Computed values

formula	space group	functional	remark	result
Cr5(PO4)4	P-1	r2SCAN+U and HSE06	-	ε_inf 3.11; ionic contribution to the dielectric constant 4.29; index of refraction (n) 1.76; birefringence δ 0.048; sub-gap reflectivity R 0.076; electronic polarizability 29.5 Å³ per formula unit
Ba2RhTaO6	P63/mmc	DFT-r2SCAN	-	ε_inf 5.49; ionic contribution to the dielectric constant 19.2; index of refraction (n) 2.34; birefringence δ 0.113; sub-gap reflectivity R 0.161; electronic polarizability 19.7 Å³ per formula unit
Rb3Co(CN)6	P21/c	DFT-HSE06	-	ε_inf 2.32; index of refraction (n) 1.52; birefringence δ 0.015; sub-gap reflectivity R 0.043; electronic polarizability 23.2 Å³ per formula unit
Tb3Si2S8I	C2/c	DFT-HSE06	-	ε_inf 5.85; index of refraction (n) 2.42; birefringence δ 0.033; sub-gap reflectivity R 0.172; electronic polarizability 46.7 Å³ per formula unit
K2U3O8(TeO3)2	P-1	DFT-r2SCAN	-	ε_inf 3.79; ionic contribution to the dielectric constant 11.7; index of refraction (n) 1.95; birefringence δ 0.358; sub-gap reflectivity R 0.103; electronic polarizability 41.2 Å³ per formula unit
AgAuS4	P2/c	DFT-HSE06	-	ε_inf 9.60; index of refraction (n) 3.10; birefringence δ 1.059; sub-gap reflectivity R 0.262; electronic polarizability 22.2 Å³ per formula unit
Yb(SeO3)F	P21/c	DFT-HSE06	-	ε_inf 3.32; index of refraction (n) 1.82; birefringence δ 0.148; sub-gap reflectivity R 0.085; electronic polarizability 8.18 Å³ per formula unit
CaGeF6	Fm-3m	DFT-HSE06	-	ε_inf 1.80; index of refraction (n) 1.34; birefringence δ 0.000; sub-gap reflectivity R 0.021; electronic polarizability 6.62 Å³ per formula unit
C6H14AgClN2O4	P21/m	DFT-HSE06	-	ε_inf 2.57; index of refraction (n) 1.60; birefringence δ 0.027; sub-gap reflectivity R 0.054; electronic polarizability 19.7 Å³ per formula unit
Ba3BN3	P4/mmm	DFT-r2SCAN	has imaginary modes	ε_inf 5.66; index of refraction (n) 2.38; birefringence δ 0.477; sub-gap reflectivity R 0.167; electronic polarizability 21.4 Å³ per formula unit; maximum polar-mode LO frequency ωLO 1704 cm-1
SrBi2O4	C2/m	r2SCAN and r2SCAN+rVV10	-	ε_inf 4.66; ionic contribution to the dielectric constant 10.4; index of refraction (n) 2.16; birefringence δ 0.232; sub-gap reflectivity R 0.134; electronic polarizability 16.3 Å³ per formula unit
Cu2B2Se3S	C2	DFT-HSE06	-	ε_inf 7.62; index of refraction (n) 2.76; birefringence δ 0.060; sub-gap reflectivity R 0.219; electronic polarizability 21.2 Å³ per formula unit
scheelite-type SmAsO4	-	DFT-HSE06	-	ε_inf 3.55; index of refraction (n) 1.89; birefringence δ 0.029; sub-gap reflectivity R 0.094; electronic polarizability 8.09 Å³ per formula unit
Zr(AsO4)F	C2/m	DFT-r2SCAN	-	ε_inf 3.48; ionic contribution to the dielectric constant 9.00; index of refraction (n) 1.86; birefringence δ 0.053; sub-gap reflectivity R 0.091; electronic polarizability 9.82 Å³ per formula unit
C8H7O9Tb	P-1	DFT-HSE06	-	ε_inf 2.70; index of refraction (n) 1.64; birefringence δ 0.103; sub-gap reflectivity R 0.059; electronic polarizability 19.9 Å³ per formula unit
BiSeI	Pnma	DFT-HSE06	-	ε_inf 8.97; index of refraction (n) 3.00; birefringence δ 0.639; sub-gap reflectivity R 0.249; electronic polarizability 17.2 Å³ per formula unit